At the TASK level, a near-interface arsenic vacancy in the Al2O3/Ga-terminated GaAs(001) stack (1.7 Å inside GaAs from interface 1, the cation-terminated top GaAs (001) surface capped by Al2O3) (remark: one site in one model; a metastable level in HSE06; the defect moves or rebonds away from this site; includes a wider rearrangement of the stack; a lower state of another sort isn't counted; the same calculation in HSE06 missed its lab check) shows a transition level above valence band of GaAs (+1/0) of 0.93 eV.